Simulation summary

crystal	space group	case	functional	remark	result
LaSO	Cmce	-	HSE06	-	theoretical E<sub>g</sub> (direct) 3.073 eV
CrSe<sub>2</sub>	Pa-3	using the CrS<sub>2</sub> cell parameters	r²SCAN	-	magnetic moment per atom 0.70 μB/atom
MnZnP<sub>2</sub>O<sub>7</sub>	C2	-	PBEsol+U	-	maximum atom-resolved spin moment 4.651 μB
HgZn3S3Te	R3m	+1.6% uniaxial strain along [1-100]	Stillinger-Weber (force field)	without LO-TO splitting	highest phonon wavenumber at q = 0 (without LO–TO splitting) 450 cm-1
Zn<sub>6</sub>S<sub>2</sub>TeSe<sub>3</sub>	P1	-0.75% strain applied along the [001] axis	PBEsol	-	frequency of the lowest Γ-point optical mode (negative values denote imaginary frequencies) 54.08 cm-1; ε<sub>∞</sub> (isotropic average) 7.324; n<sub>∞</sub> (orientational average) 2.706
ScNbCo<sub>4</sub>	F-43m	+2% biaxial strain in (110), no Poisson relaxation	HSE06	-	frequency of the lowest Γ-point optical mode (negative values denote imaginary frequencies) 46.65 cm-1
Ca2ScNbO6	R-3	-	PBEsol	-	volume per atom 12.2 Å^3/atom
WNi3Zn2	P4/mmm	-	PBEsol	-	mean density of states in a window of roughly ±0.2 eV centred on E<sub>F</sub> 0.529 states/eV per atom; G<sub>VRH</sub> 93.65 GPa; polycrystalline Young's modulus (Hill) 243.2 GPa; single-crystal elastic constant C11 353.9 GPa; single-crystal elastic constant C12 113.2 GPa; single-crystal elastic constant C13 162.8 GPa
Bi<sub>2</sub>TaNbO<sub>8</sub>	P2	-	PBEsol	-	heat of formation -2.23 eV/atom
In<sub>3</sub>Ga<sub>2</sub>P<sub>2</sub>As<sub>3</sub>	C2	-	PBEsol	-	G<sub>VRH</sub> 34.84 GPa; polycrystalline Young's modulus (Hill) 88.75 GPa; Voigt-Reuss-Hill Poisson ratio ν<sub>VRH</sub> 0.274; empirically predicted hardness H<sub>V</sub> 5.261 GPa; polycrystalline longitudinal sound velocity 4.647 km/s
WOCl<sub>4</sub>	P-1	-	HSE06+D3(BJ)	-	theoretical E<sub>g</sub> (direct) 3.001 eV
TiSi<sub>2</sub>C<sub>3</sub>	P3m1	+1% (10-10) biaxial strain	r²SCAN	without LO-TO splitting	highest phonon wavenumber at q = 0 (without LO–TO splitting) 814 cm-1
NbRh<sub>2</sub>Cu	P4/mmm	-	r2SCAN+SOC	-	mean density of states in a window of roughly ±0.2 eV centred on E<sub>F</sub> 0.233 states/eV per atom; Fermi velocity averaged over the Fermi surface 5.124 10⁵ m/s
FeCd<sub>2</sub>	Cmcm	using the FeZn<sub>2</sub> cell parameters	rMS-RPBEl	-	mean density of states in a window of roughly ±0.2 eV centred on E<sub>F</sub> 0.330 states/eV per atom; DOS spin polarization near E<sub>F</sub> -23.58 %; maximum atom-resolved spin moment 2.371 μB
Ni3In	P63/mmc	-2.4% uniaxial strain along [1-100]	HSE06	doubtful: the cell isn't fully relaxed	mean density of states in a window of roughly ±0.2 eV centred on E<sub>F</sub> 0.324 states/eV per atom; DOS spin polarization near E<sub>F</sub> -24.45 %; maximum atom-resolved spin moment 0.993 μB; strain energy per atom 13.83 meV/atom; σ (uniaxial, tension positive) -2.497 GPa
BaSrMoWO<sub>8</sub>	I-4m2	-	WC	-	mixing enthalpy with respect to I-4m2 BaSrMo<sub>2</sub>O<sub>8</sub> and I-4m2 BaSrW<sub>2</sub>O<sub>8</sub> -0.787 meV/atom
MgRhSi	P-62m	-	PBEsol	-	bulk modulus B<sub>0</sub> 139 GPa
ScLaPt<sub>2</sub>Al<sub>2</sub>	P-3m1	-	HSE06	-	heat of formation -1.21 eV/atom
ZnAg<sub>3</sub>Zr<sub>4</sub>Bi<sub>4</sub>	I4mm	-	PET-OMat-S (machine-learned potential)	-	heat of formation -0.18 eV/atom
SnPb<sub>4</sub>Se<sub>2</sub>Te<sub>3</sub>	R3m	-	PET-MAD-S 1.6 (machine-learned potential)	-	frequency of the lowest Γ-point optical mode (negative values denote imaginary frequencies) 26.31 cm-1
Mg<sub>2</sub>HfO<sub>4</sub>	Fd-3m	at a pressure of 16 GPa	r²SCAN	-	volume per atom 10.4 Å^3/atom
NbRhSi	F-43m	-	r²SCAN	-	density 7.332 g/cc; ⟨d<sub>NN</sub>⟩ 2.544 Å; length of lattice vector a 5.875 Å; average distance from the Rh site to its 8 nearest neighbors 2.544 Å
CaIrP	P-6m2	-	PET-OMat-S (machine-learned potential)	-	volume per atom 19.9 Å^3/atom
Ga<sub>4</sub>AsSb<sub>3</sub>	I-42m	-	PBEsol	-	heat of formation -0.16 eV/atom